Simulation summary

r2SCAN+rVV10 predicts that hexagonal Nb2GaC(0001) on top of trigonal Ge2Sb2Te5(0001) has a shortest distance across of 2.71 Å and an interface dipole of 0.01 eV. r2SCAN+rVV10 with HSE06 band edges predicts that cubic Ba3SnO(111) deposited on orthorhombic Ag3PS4(010) (remark: this method failed a lab check: a barrier's change between two metals on one substrate) has an electron barrier of 0.82 eV and a hole barrier of 1.47 eV. r2SCAN with HSE06 band edges gives ScPd3 on ZnTe(001) (remark: this method failed its lab check) an electron barrier of 0.79 eV and a hole barrier of 1.16 eV. dielectric-dependent PBE0 predicts that the amorphous La0.7Al0.3O1.5–SiGe interface (remark: a learned potential made the glass; this method failed its lab check) has a theoretical insulator gap of 5.506 eV. r2SCAN+rVV10 with HSE06 band edges gives Fm-3m YSb(100) on P21 HfZrO4(001) [ferroelectric hafnia (100)] (remark: this method failed a lab check: a barrier's change between two metals on one substrate) an electron barrier of 1.11 eV and a hole barrier of 4.61 eV. r2SCAN+rVV10 predicts that Pm-3m Ti3AlN(100) on P4/nmm CuMnAs(001) has a work of separation of 3.15 J/m², a shortest distance across of 2.41 Å and a contact potential of -0.77 eV. r2SCAN with HSE06 band edges predicts that Os/Si(111) has an electron barrier of 0.56 eV and a hole barrier of 0.56 eV. As measured, Os on Si has a Schottky barrier for electrons of 0.7 eV (300 K, n-type). r2SCAN+rVV10 predicts that tetragonal Nb5Se4(100) on top of orthorhombic LaYO3(100) (remark: this method failed a lab check: work of separation) has a work of separation of 0.71 J/m². r2SCAN+rVV10 gives Pna21 CdP2(100) on R-3m Ba3P2O8(01-15) a work of separation of 0.70 J/m², a shortest distance across of 2.25 Å and an interface dipole of 0.77 eV. r²SCAN predicts that the largely disordered Y3Tl/amorphous HfSiO4 interface (remark: a learned potential made the glass; this method failed its lab check) has an effective work function of 3.532 eV. r²SCAN predicts that GaLu on amorphous Al2O3 (remark: a learned potential made the glass) has a work function of the parted electrode of 3.089 eV and a unrelaxed work of separation of 2.437 J/m². HSE06 predicts that Sb substituting for Si at the Ti5Si3(10-11)/Si(001) interface (at a coverage of 1.69 × 10¹⁴ atoms cm⁻²) (remark: the contact is strongly strained; an idealized interface; the same calculation in r2SCAN failed its lab check) has a segregation energy (from the interior of Si) of -0.71 eV, a segregation energy (from the interior of Ti5Si3) of -0.48 eV and a partition energy (inside Ti5Si3 less inside Si) of -0.23 eV. r2SCAN with HSE06 band edges gives PdIn/InAs(001) (remark: this method failed a lab check: a barrier's change between two contacts on one III–V crystal; this method failed a lab check: a barrier's change between two nitrides or other such compounds on Si or Ge) an electron barrier of -0.30 eV and a hole barrier of 0.55 eV. r2SCAN+rVV10 gives F-43m BeSe(110) on I-43d Bi4Ge3O12(110) a work of separation of 1.14 J/m², a shortest distance across of 1.53 Å and an interface dipole of 0.84 eV. r2SCAN+rVV10 with HSE06 band edges predicts that monolayer ZrNCl on NbS2 (remark: this method failed a lab check: a barrier's change between two contacts, against spectra) has an electron barrier of 1.637 eV and a hole barrier of 1.244 eV. r2SCAN+rVV10 gives P-AuBr(001) on top of tetragonal GeO2(100) a work of separation of 0.19 J/m², a shortest distance across of 3.24 Å and an interface dipole of -0.28 eV. r²SCAN gives C substituting for Ge at the interface between GaAs and the Ge(110) substrate (at a coverage of 1.46 × 10¹⁴ atoms cm⁻²) an energy relative to the main interface site (in place of Ge, in the interior of Ge) of 0.21 eV, an energy relative to the main interface site (in place of Ge, in the fourth atomic layer of Ge) of 0.20 eV, an energy relative to the main interface site (in place of Ge, in the second atomic layer of Ge) of 0.18 eV and an energy relative to the main interface site (in place of Ge, in the first atomic layer of Ge) of 0.00 eV. r2SCAN+rVV10 gives P-1 Bi4O7(010) on R-3m RbDyS2(0001) a work of separation of 1.40 J/m², a shortest distance across of 2.75 Å and an interface dipole of 2.52 eV. r²SCAN gives Cr on Si(001) an interface energy of 0.89 J/m². r2SCAN+rVV10 with HSE06 band edges gives an α-GaGeTe(0001)/tetragonal BaSe3(100) stack a valence offset (film less substrate) of 0.95 eV and a conduction offset (film less substrate) of -0.10 eV. r2SCAN+rVV10 with HSE06 band edges gives F-43m GaAs(110) on P-1 Te3SeO8(001) a valence offset (film less substrate) of 2.02 eV and a conduction offset (film less substrate) of -0.60 eV. r2SCAN+rVV10 gives CsCl-type VTc(111) on top of rhombohedral Ca2PI(0001) (remark: this method failed a lab check: work of separation) a work of separation of 0.90 J/m². r2SCAN+rVV10 with HSE06 band edges predicts that a monoclinic As2Te3(001)/trigonal SrZn2P2(0001) stack has a valence offset (film less substrate) of -0.38 eV and a conduction offset (film less substrate) of -1.16 eV. r2SCAN+rVV10 gives Fd-3m ScNi2(111) on R-3c NaNO3(0001) a shortest distance across of 1.81 Å and an interface dipole of -0.11 eV.